Computed values

Fe₄Ti₅W in P4/mmm, No. 123, at 4 GPa; mTASK; DOS near EF (about ±0.2 eV) 0.341 states/eV per atom
PdPtB in P2/m, +2.25% biaxial strain in the (001) plane; HSE06 hybrid DFT; DOS near EF (about ±0.2 eV) 0.224 states/eV per atom; strain energy per atom 6.964 meV atom⁻¹; average in-plane stress (σxx + σyy)/2 (tensile > 0) 3.744 GPa
Ge₂NiZr₆ in P6̄2m, No. 189; GAM; DOS near EF (about ±0.2 eV) 0.901 states/eV per atom
Au₃Cu₇ in C2/m, No. 12; r2SCAN meta-GGA; DOS near EF (about ±0.2 eV) 0.270 states/eV per atom